Computed values

compound & symmetry & case & functional & remark & result \\
\hline
Ni4SnSi3 & Cmm2 & - & DFT (PBEsol) & - & compression modulus 166 GPa \\
Pt₄CuAl₃ & P2/m, monoclinic & - & HSE06 hybrid DFT & - & lowest zone-centre optic mode frequency (negative when imaginary) -50.45 1/cm \\
InGaSb₂ & R3̄m, rhombohedral & - & DFT-LDA & - & compression modulus 63 GPa \\
VTiNbS6 & Cm & -2.25% uniaxial strain along [010], other dimensions held & HSE06+D3(BJ) & - & net magnetic moment μ 0.22 μB per atom \\
Ge₃Si₃C₄ & R3m, rhombohedral & - & DFT (PBEsol) & - & E_form 0.56 eV per atom \\
tetragonal SrCuO₂ & - & at 4 GPa & SevenNet-l3i5 (machine-learned potential) & - & average volume per atom 13.1 A^3/atom \\
SrMg3PbN4 & Cm & - & DFT (PBEsol) & - & average electron effective mass 0.11 m_e \\
CaY₃Al₈ & R3m, rhombohedral & biaxially strained by -1% in the (0001) plane & DFT (PBEsol) & - & density of electronic states g(E) within roughly 0.4 eV on either side of the Fermi level 0.542 states/eV per atom; strain energy per atom 2.180 meV atom⁻¹; mean in-plane stress (negative in compression) -1.725 GPa \\
Pt3AgCu4 & Pmm2 & -2% uniaxial strain along [010] & r2SCAN+D3(BJ)-ATM & - & average volume per atom 13.6 A^3/atom \\
CrFCl2 & Immm & - & TASK & doubtful & average electron effective mass 1.12 m_e \\
La₂PtAs₂ & P6₃/mmc, hexagonal & - & BLYP & doubtful: it includes the strain energy of another functional's geometry & E_form -1.38 eV per atom \\
Cu2SnSiP4 & I-4 & - & DFT (PBEsol) & - & density of electronic states g(E) within roughly 0.2 eV on either side of the Fermi level 0.483 states/eV per atom; G_VRH 20.89 GPa; Young's modulus (Voigt–Reuss–Hill average) 58.25 GPa; C11 102.9 GPa; C12 90.94 GPa; C13 79.87 GPa \\
Xe & Fm-3m & - & SCAN+rVV10 & - & average volume per atom 58.4 A^3/atom \\
Ba₂AgSbO₆ & I4/m, tetragonal & +1.2% [001] uniaxial strain & SevenNet-0+D3(BJ) (machine-learned potential) & - & strain energy per atom 0.516 meV atom⁻¹; tension-positive uniaxial stress 0.904 GPa \\
W₃TaS₂Se₄Te₂ & P3m1, trigonal & 8% unlike-species pairs, P3m1 ordering & r2SCAN+D3(BJ) & - & density of electronic states g(E) within roughly 0.4 eV on either side of the Fermi level 0.192 states/eV per atom; configurational energy relative to the ordered P3m1 structure containing 0% unlike pairs -5.534 meV atom⁻¹ \\
W2MoGa2 & P4/mbm & on the lattice of Ta2MoGa2 & mBEEF & - & density of electronic states g(E) within roughly 0.2 eV on either side of the Fermi level 0.680 states/eV per atom \\
Rh₃Ag₂Cu₂ & I4mm, tetragonal & - & SevenNet-0 (machine-learned potential) & - & compression modulus 141 GPa \\
Pb₂SBr₂ & R3̄m, rhombohedral & - & rev-vdW-DF2 & - & average electron effective mass 0.29 m_e \\
BaOsGeO₆ & P312, trigonal & +2.4% shear, axes [11̄00] and [112̄0] & r2SCAN meta-GGA & - & calculated band gap 0.19 eV \\
WTi₂IrO₈ & Cmm2, orthorhombic & +1.5% [001] uniaxial strain & r2SCAN meta-GGA & - & calculated band gap 0.00 eV \\
TiRuO₄ & C2/m, monoclinic & - & vdW-DF2 & - & density of electronic states g(E) within roughly 0.4 eV on either side of the Fermi level 0.477 states/eV per atom; spin polarisation of the electronic states near the Fermi level -44.04 %; maximum local spin moment 1.322 μB \\
YInCl6 & C2/c & - & vdW-DF-cx & doubtful & hole eff. mass (directional harmonic avg.) 1.944 m_e \\
MoPd2 & Cmcm & - & HSE06 hybrid DFT & doubtful: it includes the strain energy of another functional's geometry & E_form -0.11 eV per atom \\
Ga₄Se₃S₂ & C2/m, monoclinic & - & DFT (PBEsol) & - & density of electronic states g(E) within roughly 0.2 eV on either side of the Fermi level 0.199 states/eV per atom \\